Simulation summary

wurtzite gallium(III) nitride, lithium–indium defect pair (Li_{Ga}–In_{Ga}), charge -2, atom: N with 2 Ga at 1.87 Å, 1 Li at 2.00 Å and 1 In at 2.06 Å, 2.0 Å from the defect / PBEsol ΔSCF on r2SCAN geometries (remark: such values missed their lab check) / N 1s XPS chemical shift relative to the defect-free host -1.85 eV
bare zinc-blende ZnS(110), N atom (bonded to 2 H and C, and to Zn of the surface; donating an H bond to S) of intact adsorbed aniline, coverage = 0.82/nm2 / HSE06 ΔSCF on r2SCAN+rVV10 geometries (remark: not checked against measurements) / N 1s XPS chemical shift vs. N bonded to 2 H and C in gas-phase aniline (C6H5NH2) 0.39 eV
zincblende boron nitride, hydrogen–beryllium defect pair (H_{i}–Be_{B}), charge 0, atom: N with 1 H at 1.02 Å and 3 B at 1.56 to 1.57 Å, 1.0 Å from the defect / HSE06 ΔSCF on r2SCAN geometries (remark: such values missed their lab check) / N 1s XPS chemical shift relative to the defect-free host 0.76 eV
α-cristobalite SiO2(101) surface with 4.9 F atoms per nm², N atom (in C2H6N; bonded to 2 C, and to Si of the surface) of reacted Zr(NMe2)4 (split into C6H18FN3Zr (with F from the slab, on O and Si) and C2H6N (on Si)), coverage = 0.61/nm2 / HSE06 ΔSCF on r2SCAN+rVV10 geometries (remark: not checked against measurements; other products may be lower) / N 1s XPS chemical shift referenced to nitrogen bonded to 2 C and Zr in gaseous tetrakis(dimethylamido)zirconium(IV) 2.36 eV
2H-aluminum nitride, nitrogen–scandium defect pair (N_{i}–Sc_{Al}), charge -3, atom: N with 5 Al at 1.91 to 2.03 Å, 1 Sc at 2.12 Å and 3 N at 2.28 to 2.33 Å, part of the defect / PBEsol ΔSCF on r2SCAN geometries (remark: such values missed their lab check) / N 1s XPS chemical shift relative to the defect-free host -3.64 eV
hydroxylated m-HfO2(-111) slab with 2.3 singly coordinated and 2.3 bridge-bonded OH groups per nm² of surface, N atom (in C4H12GaN2; bonded to 2 C and Ga, and to Hf of the surface; one of 2 alike) of the adsorbed product of the step O-H* + Ga(NMe2)3 → O-Ga(NMe2)2* + HNMe2, coverage = 0.76/nm2 / r2SCAN ΔSCF on r2SCAN+rVV10 geometries (remark: not checked against measurements; the product may have lower forms) / core-level N 1s binding-energy shift (relative to N bonded to 2 C and Ga in gaseous Ga(NMe2)3) 0.04 eV / initial-state part of the N 1s shift (relative to N bonded to 2 C and Ga in gaseous Ga(NMe2)3) 1.26 eV / final-state (screening) part of the N 1s shift (relative to N bonded to 2 C and Ga in gaseous Ga(NMe2)3) -1.22 eV
amorphous HfO2 between TiN(001) electrodes, N atom (bonded to 6 Ti at 1.97 to 2.46 Å; 2.1 Å from the defect's centre; 4.0 Å into the electrode from the electrode's other outer plane) at interstitial O (3.2 Å into the electrode from the electrode's outer plane) in a stack / PBEsol ΔSCF on r2SCAN geometries (remark: atoms' shifts narrowly missed their lab check; one small model of the interface; the stack has a lower, rebuilt form) / N 1s core-level shift (CLS) referenced to the same atom in the defect-free cell -0.72 eV / initial-state term of ΔEB(N 1s) relative to the same atom in the defect-free model -0.47 eV / core-hole screening contribution to the N 1s shift with respect to the same atom in the absence of the defect -0.25 eV
bare Cu(111), N atom (bonded to 2 C and Hf, and to Cu of the surface; one of 2 alike) of intact adsorbed Hf(NEtMe)4, coverage 0.67 per nm² / r2SCAN ΔSCF on r2SCAN+rVV10 geometries (remark: not checked against measurements) / core-level N 1s binding-energy shift (relative to N bonded to 2 C and Hf in gaseous Hf(NEtMe)4, after adding the adsorbate-free surface's work function) 0.20 eV / initial-state part of the N 1s shift (relative to N bonded to 2 C and Hf in gaseous Hf(NEtMe)4, after adding the adsorbate-free surface's work function) 2.33 eV / final-state (screening) part of the N 1s shift (relative to N bonded to 2 C and Hf in gaseous Hf(NEtMe)4, after adding the adsorbate-free surface's work function) -2.13 eV
m-phase ZrO2(010) film between TiN(001) contacts with 5.5 added oxygen atoms per square nanometer, N atom (bonded to 6 Ti at 2.04 to 2.26 Å; 2.0 Å from the defect's centre; 4.3 Å into the electrode from the electrode's other outer plane) at interstitial H (3.3 Å into the electrode from the electrode's outer plane) in a stack / r2SCAN ΔSCF (remark: atoms' shifts narrowly missed their lab check; one small model of the interface; a lower structure may be missing) / N 1s core-level shift (CLS) referenced to the same atom in the defect-free cell -0.19 eV
bare β-Si3N4 (0001) surface, N atom (in C10H29N5Ta; bonded to 2 C and Ta, and to Si of the surface; N-C 1.48 to 1.49 Å, N-Ta 2.58 Å, N-surface Si 1.80 Å) of reacted Ta(NMe2)5 (split into C8H23N4Ta (on N and Si), H (on N) and C2H6N (on Si)), coverage = 0.67/nm2 / PBEsol ΔSCF on r2SCAN+rVV10 geometries (remark: not checked against measurements; the surface is metastable, as it has a lower form; other products may be lower) / N 1s core-level shift vs. N bonded to 2 C and Ta in gas-phase Ta(NMe2)5, averaged over 5 such atoms 1.95 eV
SiO2 on (1-100) GaN, N atom (bonded to 1 Si at 1.76 Å and 3 Ga at 1.93 to 2.00 Å; 2.0 Å from the defect's centre; 0.9 Å into the GaN from the interface) at a Ga dangling bond (backed by three N) (charge 0; spin moment 1 μB; 0.7 Å into the GaN from the interface) in a stack / HSE06 ΔSCF (remark: atoms' shifts narrowly missed their lab check; one small model of the interface; the mean of any spin-split line) / N 1s core-level shift relative to the mean binding energy inside defect-free GaN -0.06 eV
α-Al2O3 (0001) (hydroxylated, bridging OH: 15.3 nm⁻²), N atom (in C10H24N3W; bonded to C and W; accepting an H bond from O; one of 2 alike) of the adsorbed product of the step O-H* + W(NtBu)2(NMe2)2 → O-W(NtBu)2(NMe2)* + HNMe2, coverage = 0.73/nm2 / HSE06 ΔSCF on r2SCAN+rVV10 geometries (remark: not checked against measurements; the product may have lower forms) / core-level N 1s binding-energy shift (relative to N bonded to C and W in gaseous W(NtBu)2(NMe2)2) -1.61 eV